Ge2Sb2SeS4 (Cm, No. 8) by r2SCAN+rVV10 (remark: doubtful: it includes the strain energy of another functional's geometry) → E_mix (ref. Ge2Sb2Se5 and Ge2Sb2S5, both Cm) 6.877 meV atom⁻¹